First-principles data

## Ir(CH2CHCH2)3* → Ir(CH2CHCH2)2(CH2CCH2)* + H* on Ir(111) precovered with 7.4 O/nm², A = 1.61 nm²
rev-vdW-DF2 results
remark: this method missed its lab check on clean surfaces' barriers; the barrier may be far too high, as the path may not begin at the reactant's lowest pose
forward activation barrier from the adsorbed reactant: 0.77 eV

## loss of one H atom from adsorbed N2H4 to the Mo(110) surface, leaving NH2NH* and H*, at a N(CH3)2 precoverage of 4.5 per nm², A = 1.12 nm²
RPBE//rev-vdW-DF2 results
remark: the layer rearranges into a higher form than its reference, and a lower one may exist; the reactant is unbound in this method, so this means little
forward activation barrier from the adsorbed reactant: 0.95 eV

## elementary step CHNHC* → CHNC* + H* at the Co/Si-terminated (110) surface of CoSi2
RPBE//rev-vdW-DF2 results
forward activation barrier from the adsorbed reactant: 0.68 eV

## reaction Ni(CH2CHCH2)(Cp)* → Ni(Cp)* + CH2CHCH2* on Al/Ni-terminated NiAl(110) precovered with 22.4 Ni per nm², A = 0.94 nm²
rev-vdW-DF2 results
remark: this method missed its lab check on clean surfaces' barriers; the surface itself rearranges; the program warned about an electronic state; an adsorbate's ring lies on the surface, and has nearly left its metal; an adsorbed state may be short-lived; the layer rearranges into a higher form than its reference, and a lower one may exist; only an estimate, as no saddle converged
forward activation barrier from the adsorbed reactant: 0.19 eV

## the reaction CH2N* → HCN* + H* on Al/Cu-terminated η2-CuAl(001) (axes b < c < a)
RPBE//rev-vdW-DF2 results
forward activation barrier from the adsorbed reactant: 1.38 eV

## H loss from adsorbed SiH3N(CH3)2 to give SiH2N(CH3)2* and H* on Ni/Si-terminated NiSi(111) with 7.8 atoms/nm² of predeposited Ni, A = 1.16 nm²
RPBE//rev-vdW-DF2 results
remark: an adsorbed state may be short-lived; it may split as it lands
forward activation barrier from the adsorbed reactant: 0.02 eV

## elementary step chd* → cyclo[CH2CHCHCHCHCH]* + H* on Rh(111) with coadsorbed CO at 7.9 per nm², 1.01 nm² cell, chd: 1,3-cyclohexadiene
optB88-vdW//rev-vdW-DF2 results
remark: the same calculation in rev-vdW-DF2 missed its lab check on clean surfaces' barriers
forward activation barrier from the adsorbed reactant: 0.30 eV
E_a of the reverse step, with the products adsorbed apart as the reference: 0.52 eV

## ZrI2* dissociation to ZrI* + I* on the (110) face of Al-terminated D0₂₃ (ZrAl3-type) ZrAl3
optB88-vdW//rev-vdW-DF2 results
remark: the same calculation in rev-vdW-DF2 missed its lab check
forward activation barrier from the adsorbed reactant: 0.57 eV

## reaction Ru(Me-amd)2(CO)2* → Ru(CH3NC(CH3)NCH2)(Me-amd)(CO)2* + H* on Ru(0001) precovered with 13.2 Al per nm², 1.59 nm² cell, Me-amd: N,N'-dimethylacetamidinate
r2SCAN+rVV10//rev-vdW-DF2 results
remark: the same calculation in rev-vdW-DF2 missed its lab check on clean surfaces' barriers; the barrier may be too high, as the path starts above the reactants' lowest state; the surface itself rearranges; the layer rearranges into a higher form than its reference, and a lower one may exist; the search may have missed a lower arrangement of the layer
forward activation barrier from the adsorbed reactant: 1.88 eV
TS energy vs. gas-phase reactant: -0.43 eV

## reaction Cu(hfac)(cod)* → Cu(cyclo[CH2CH2CHCHCH2CHCHCH])(hfac)* + H* on Al-terminated θ-CuAl2(001) precovered with 13.7 H per nm², 1.83 nm² cell, cod: 1,5-cyclooctadiene, hfac: hexafluoroacetylacetonate
rev-vdW-DF2 results
remark: this method missed its lab check on clean surfaces' barriers; the surface itself rearranges; the layer rearranges into a higher form than its reference, and a lower one may exist; an adsorbed state may be short-lived; it may split as it lands; may include a further rebuilding of the surface
forward activation barrier from the adsorbed reactant: 1.92 eV

## SiH2I2* → SiHI2* + H* on Ru/Si-terminated CsCl-type RuSi(110) with 5.1 I/nm² preadsorbed, A = 0.97 nm²
optB88-vdW//rev-vdW-DF2 results
remark: the same calculation in rev-vdW-DF2 missed its lab check on clean surfaces' barriers
forward activation barrier from the adsorbed reactant: 0.75 eV
TS energy vs. gas-phase reactant: 0.14 eV

## reaction Ni(CH2CHCH2)(Cp)* → Ni(Cp)* + CH2CHCH2* on Ni-terminated δ-Ni2Si(100) (axes b < a < c)
optB88-vdW//rev-vdW-DF2 results
remark: the same calculation in rev-vdW-DF2 missed its lab check; an adsorbate's ring lies on the surface, and has nearly left its metal; the saddle is mainly another motion than the bond's breaking
forward activation barrier from the adsorbed reactant: 0.14 eV

## the reaction Ru(Me-amd)* → Ru(CH3NC(CH3)NCH2)* + H* on Al/Ru-terminated RuAl(110), Me-amd: N,N'-dimethylacetamidinate
r2SCAN+rVV10//rev-vdW-DF2 results
remark: the same calculation in rev-vdW-DF2 missed its lab check; the slab's lower magnetic state isn't used
forward activation barrier from the adsorbed reactant: 0.44 eV

## reaction Co(iPr-dad)2* → Co(CH3CH(CH3)NCHCNCH(CH3)CH3)(iPr-dad)* + H* on Co/Si-terminated CoSi(100) precovered with 20.5 Co per nm², 1.56 nm² cell, iPr-dad: 1,4-diisopropyl-1,4-diazabutadiene
rev-vdW-DF2 results
remark: this method missed its lab check on clean surfaces' barriers; the surface itself rearranges; DFT didn't follow the whole path
forward activation barrier from the adsorbed reactant: 0.60 eV
TS energy vs. gas-phase reactant: -3.98 eV

## reaction Zn(hfac)* → Zn* + hfac* on Cu(111), hfac: hexafluoroacetylacetonate
rev-vdW-DF2 results
remark: this method missed its lab check; only an estimate, as no saddle converged
forward activation barrier from the adsorbed reactant: 1.13 eV

## reaction Ti(CH3CH(CH3)O)* → Ti(CH3CH(CH2)O)* + H* on Si/Ti-terminated C54-TiSi2(131) (axes a < b < c)
RPBE//rev-vdW-DF2 results
remark: the barrier may be too low, as DFT didn't follow the whole path
forward activation barrier from the adsorbed reactant: 0.68 eV

## dissociation of adsorbed SiClF into adsorbed SiCl and adsorbed F on the Si-terminated (021) surface of ZrSi2 (c < a < b setting)
optB88-vdW//rev-vdW-DF2 results
remark: the same calculation in rev-vdW-DF2 missed its lab check
forward activation barrier from the adsorbed reactant: 0.62 eV

## N atom transfer from adsorbed CH2N to the Al-terminated Ni2Al3(10-11) surface, leaving CH2*
rev-vdW-DF2 results
remark: this method missed its lab check; a structure isn't fully relaxed
forward activation barrier from the adsorbed reactant: 1.09 eV